Computed values

- gaseous SnCl(NH2)3⁻, doublet, anion of: triamidochlorotin: ωB97X-D3(BJ) min. Hirshfeld spin pop., single NH2 ligand 0.04, highest Hirshfeld fragment spin population among the amido ligands 0.20
- gaseous TiCl(NH2)2⁻, triplet, anion of: diamidochlorotitanium: ωB97X-D3(BJ) (remark: a ground state's spin is unsure) min. Hirshfeld spin pop., single NH2 ligand 0.02, highest Hirshfeld fragment spin population among the amido ligands 0.07
- gaseous GaH(NH2)2⁺, doublet, cation of: diamidohydridogallium: ωB97X-D3(BJ) min. Hirshfeld spin pop., single NH2 ligand 0.07, highest Hirshfeld fragment spin population among the amido ligands 0.92
- gaseous GaMe(NH2)2⁺, doublet, cation of: diamido(methyl)gallium: ωB97X-D3(BJ) min. Hirshfeld spin pop., single NH2 ligand 0.06, highest Hirshfeld fragment spin population among the amido ligands 0.92
- gaseous InMe(NH2)2⁺, doublet, cation of: diamido(methyl)indium: ωB97X-D3(BJ) (remark: a structure keeps a stray imaginary mode) min. Hirshfeld spin pop., single NH2 ligand 0.02, highest Hirshfeld fragment spin population among the amido ligands 0.96
- gaseous SnMe(NH2)3⁺, doublet, cation of: triamido(methyl)tin: ωB97X-D3(BJ) min. Hirshfeld spin pop., single NH2 ligand -0.01, highest Hirshfeld fragment spin population among the amido ligands 0.56
- gaseous SnCl(NH2)3⁺, doublet, cation of: triamidochlorotin: ωB97X-D3(BJ) min. Hirshfeld spin pop., single NH2 ligand 0.00, highest Hirshfeld fragment spin population among the amido ligands 0.95